DFT results

Compound	Symmetry	Case	Method	Surface energy per unit area [J/m2]
SnSiO4	P-421m	(100) surface, 4.5 Å film	DFT (PBE)	0.2
ZrTiO4	Pmma	(100) surface, 7.8 Å film	SevenNet-l3i5+D3(BJ) (machine-learned potential)	0.9